Ag4PbMg13In2Te20 (space group I-4, tetragonal); hybrid DFT (HSE06); calculated SOC-corrected band gap: 0.74 eV
HgZn17PdTe18 (space group Pmn21); hybrid DFT (HSE06); calculated SOC-corrected band gap: 1.26 eV
Tl2Ag7Zn16Al7Te32 (space group Cm, monoclinic); HSEsol; calculated SOC-corrected band gap: 1.43 eV; theoretical density: 5.73 g/cm^3; signed distance to the hull of all other phases (positive above): 29 meV atom⁻¹
Sr3B2N4 (space group Pm-3m, cubic); hybrid DFT (HSE06); calculated SOC-corrected band gap: 3.06 eV
Zn15Hf16OsO48 (space group R3); hybrid DFT (HSE06); calculated SOC-corrected band gap: 2.70 eV; theoretical density: 8.58 g/cm^3; signed distance to the hull of all other phases (positive above): 96 meV atom⁻¹
In11Ga12Sn2P23 (space group P3m1, trigonal); hybrid DFT (HSE06); calculated SOC-corrected band gap: 0.70 eV; theoretical density: 4.51 g/cm^3; signed distance to the hull of all other phases (positive above): 68 meV atom⁻¹
Ba2TaAs3 (space group Pnma, orthorhombic), temperature: 300, carriers: electrons, doping: 19; r²SCAN's bands with HSE06's correction to the gap (with spin-orbit coupling); calculated SOC-corrected band gap: 0.85 eV
NiFeZr8Ru7Te8 (space group F-43m, cubic); hybrid DFT (HSE06); calculated SOC-corrected band gap: 1.05 eV